Computed values

According to r2SCAN on HSE06 geometries, the Cu_{Zn} defect in wurtzite ZnO (#186) (charge 0, spin 1/2, about Cs symmetry, nucleus: Cu with 4 O at 1.89 to 2.01 Å, part of the defect and with the most spin) (remark: transition-metal guests' couplings missed their lab check; much of the isotropic part may be the PAW potential's error; its structure isn't quite that of the measured centre; the orbital term is left out, and may be large) has an isotropic hyperfine coupling constant a_iso for ⁶³Cu of -195 MHz.

At the PBEsol on HSE06 geometries level, the Cu_{Al} defect in sapphire (Al₂O₃) (charge -1, spin 1/2, about C1 symmetry, nucleus: Cu with 6 O at 1.92 to 2.16 Å, part of the defect and with the most spin) (remark: transition-metal guests' couplings missed their lab check; much of the isotropic part may be the PAW potential's error; the orbital term is left out, and may be large) shows an isotropic hyperfine coupling constant a_iso for ⁶³Cu of -182 MHz.

According to hybrid DFT (HSE06), the Cu_{Hf} defect in ZrHfO₄ (#7) (polar orthorhombic phase, Hf and Zr in alternate (001) planes, charge -2, spin 1/2, about C1 symmetry, nucleus: Cu with 5 O at 1.99 to 2.21 Å, part of the defect and with the most spin) (remark: transition-metal guests' couplings missed their lab check; much of the isotropic part may be the PAW potential's error; the orbital term is left out, and may be large) has an isotropic hyperfine coupling constant a_iso for ⁶³Cu of -287 MHz.